Task: estimate the GGA-PBE result for HfGeSiSe₆ (P2).
Answer: hole mass (harmonic mean over directions) 1.030 m_e